Simulation summary

formula, system, theory, remark, "log₁₀ of the rate of crossing the barrier from the gas, per free site, in s⁻¹, at p = 1 Torr and T = 100 °C", "log₁₀ of the rate of crossing the barrier from the gas, per free site, in s⁻¹, at p = 1 Torr and T = 200 °C", "log₁₀ of the rate of crossing the barrier from the gas, per free site, in s⁻¹, at p = 1 Torr and T = 300 °C", "log₁₀ of the rate of crossing the barrier from the gas, per free site, in s⁻¹, at p = 1 Torr and T = 400 °C", log10 of the rate coefficient in s⁻¹ for crossing the barrier out of the adsorbed state at 100 °C, log10 of the rate coefficient in s⁻¹ for crossing the barrier out of the adsorbed state at 200 °C
α-cristobalite SiO2(101) with 4.9 single Si-OH groups per nm², "reaction O-Mg(EtCp)* + O3 → O-Mg(EtCpO3)* (oxidant's insertion; following O-H* + Mg(EtCp)2 → O-Mg(EtCp)* + EtCpH; the grafted Mg is bonded to one O and one OH of the surface), surface supercell of 1.63 nm²", transition-state theory on rev-vdW-DF2//r2SCAN+rVV10, not checked against measurements; one determinant describes ozone poorly, 2.2, 1.9, 1.8, 1.7, 5.9, 7.0